Simulation summary

CaInAlCl2F4 (C2)
functional: LDA
average volume per atom: 18.7 A^3/atom